DFT results

When the band of the bend of CH bonded to two C and Hf (mixed with the Si-O stretch of OH bonded to Si; the 5th highest in wavenumber of 6 such; 5 modes per cell) at the reacting site after the step O-H* + HfCp2Cl2 → O-Hf(C5H5)2Cl* + HCl on low-cristobalite SiO2(101) (single-silanol coverage: 4.9 nm⁻²) (lateral cell size 1.6 nm²) is calculated with r2SCAN+rVV10 (remark: the product may have lower forms), the share of the named motion in the band is 60 %.